{"formula": "TiTaRh6", "sg": "P4/mmm", "xc": "DFT-r2SCAN", "intraband plasma frequency [eV]": 5.84, "RMS Fermi velocity [×10⁵ m/s]": 5.81, "figure of merit ρ0λ [×10⁻¹⁶ Ω m²]": 8.90, "minimum plasma frequency [eV]": 5.79, "largest principal plasma frequency [eV]": 5.86, "best-axis ρλ [×10⁻¹⁶ Ω m²]": 8.88}
{"formula": "Zn₄YSr", "sg": "P6/mmm", "xc": "DFT-r2SCAN", "R at λ = 450 nm [%]": 46, "R at λ = 550 nm [%]": 43, "R at λ = 633 nm [%]": 57, "R at λ = 650 nm [%]": 58}
{"formula": "MgRh2Zn", "sg": "P4/mmm", "xc": "DFT-r2SCAN", "number of electrons in occupied 4d states per Rh atom": 8.8, "mean energy of the filled rhodium 4d states measured from the Fermi level [eV]": -1.83, "number of electrons in occupied 3d states per Zn atom": 10, "mean energy of the filled zinc 3d states measured from the Fermi level [eV]": -6.58}
{"formula": "FeLa₃Sb", "sg": "Pm3̄m", "case": "iron-57 Mössbauer spectra", "xc": "r²SCAN+rVV10", "isomeric shift of Fe referred to alpha iron [mm/s]": -0.31, "ΔEQ(Fe) [mm/s]": 0.00}
{"formula": "NaTlHfCl6", "sg": "P-31c", "xc": "r²SCAN+rVV10", "Bader volume averaged over Na sites [Å3]": 9.1, "Bader volume averaged over Tl sites [Å3]": 32.5, "Bader volume averaged over Hf sites [Å3]": 11.5, "Bader volume averaged over Cl sites [Å3]": 34.1}
{"formula": "NiCl₂·2H₂O", "sg": "C2/m", "xc": "r²SCAN+U+rVV10", "electron mass 2° off the c-axis [m₀]": 1.5, "me* (2° from a*) [m₀]": 2.7}
{"formula": "Sn₂GaPt₂RhY₃", "sg": "Amm2", "case": "tin-119 Mössbauer spectra", "xc": "DFT-r2SCAN", "chemical isomer shift of tin relative to SnO₂ or CaSnO₃ [mm/s]": 1.70, "ΔEQ(Sn) [mm/s]": 0.39, "electric field gradient Vzz at Sn [×10²¹ V/m²]": -4.67, "(Vxx − Vyy)/Vzz at the Sn site": 0.07}
{"formula": "Mg3CoPd2In3", "sg": "P-62m", "xc": "DFT-r2SCAN", "remark": "metallic, and in good metals electrons carry most of the heat", "K/μ": 2.20, "longitudinal speed of sound [km/s]": 4.31, "transverse speed of sound [km/s]": 2.29, "average sound velocity [km/s]": 2.56, "TD [K]": 291, "minimum lattice thermal conductivity [W/mK]": 0.72}
{"formula": "SnAgYTe₃", "sg": "P2₁/m", "xc": "r²SCAN+rVV10", "mh* (∥ b) [m₀]": 0.29, "mh* (10° from c*) [m₀]": 0.78, "mh at 10° to [100] [m₀]": 0.84}
{"formula": "BiCdSrI", "sg": "R3̄m", "xc": "r²SCAN+rVV10", "valence-band separation Ev1 − Ev2 [eV]": 0.00}
{"formula": "Ca4CoNi2C5", "sg": "C2/m", "xc": "DFT-r2SCAN", "elastic stiffness C46 [GPa]": -2.9}
{"formula": "TiMnGaC", "sg": "P-3m1", "xc": "DFT-r2SCAN", "intraband plasma frequency [eV]": 3.19, "RMS Fermi velocity [×10⁵ m/s]": 4.37, "figure of merit ρ0λ [×10⁻¹⁶ Ω m²]": 22.4, "minimum plasma frequency [eV]": 1.37, "largest principal plasma frequency [eV]": 3.79, "best-axis ρλ [×10⁻¹⁶ Ω m²]": 16.1}
{"formula": "AgC₃N₂H₆S", "sg": "P1̄", "xc": "r²SCAN+rVV10", "me* [m₀]": 1.10}
{"formula": "TaSr₂Na₃O₆", "sg": "C2/m", "xc": "DFT-r2SCAN", "cell volume per atom [Å3/atom]": 14.3}
{"formula": "PF₅", "sg": "P6₃/mmc", "xc": "r²SCAN+rVV10", "Bader volume averaged over P sites [Å3]": 2.4, "Bader volume averaged over F sites [Å3]": 14.3}
{"formula": "Ga₂Ni₃Tm", "sg": "P6/mmm", "xc": "DFT-r2SCAN", "hyperbolic bandwidth [eV]": 0.00, "interband ε2 averaged over 800–2500 nm": 39}
{"formula": "VK₂Br₄F₂", "sg": "I4/mmm", "xc": "r²SCAN+U+rVV10", "E_hull [meV/atom]": 20, "crystallographic density Dx [g cm⁻³]": 3.48}
{"formula": "BiLa₂O₅", "sg": "P2₁/c", "xc": "DFT-r2SCAN", "electronic density of states at the Fermi level N(EF) [per eV per atom]": 0.057}
{"formula": "Sc₂Y₂Si₂C", "sg": "I4/mmm", "xc": "DFT-r2SCAN", "PDOS(EF) of yttrium 4d orbitals per eV per atom of Y": 0.12, "PDOS(EF) of scandium 3d orbitals per eV per atom of Sc": 0.054, "PDOS(EF) of silicon 3p orbitals per eV per atom of Si": 0.021, "PDOS(EF) of carbon 2p orbitals per eV per atom of C": 0.016}
{"formula": "FeTlF₆", "sg": "P3̄1c", "xc": "r²SCAN+U", "Fe–F nearest-neighbor distance [Å]": 1.94, "Tl–F nearest-neighbor distance [Å]": 2.17}
{"formula": "BaCa6O(PO4)4", "sg": "R-3m", "xc": "DFT-r2SCAN", "shear modulus G [GPa]": 51.0, "elastic modulus [GPa]": 131, "Poisson's ratio": 0.28, "crystallographic density Dx [g cm⁻³]": 3.53, "bulk modulus (K) [GPa]": 98.9, "universal anisotropy index A^U": 0.36}
{"formula": "Eu₂Cs₅F₁₃", "sg": "C2/m", "xc": "DFT-r2SCAN", "Eu–F nearest-neighbor distance [Å]": 2.17, "Cs–F nearest-neighbor distance [Å]": 2.90}
{"formula": "TlRbF₄", "sg": "Pbcm", "xc": "DFT-r2SCAN", "band gap pressure coefficient [meV/GPa]": 26.6, "calculated ∂Eg/∂(ln V) [eV]": -0.92, "calculated derivative of the smallest direct gap with respect to ln V [eV]": -0.96, "bulk modulus (K) [GPa]": 34.5}
{"formula": "VAsO₂Cl", "sg": "P2₁/m", "xc": "DFT-HSE06", "calculated minimum direct energy gap [eV]": 3.81}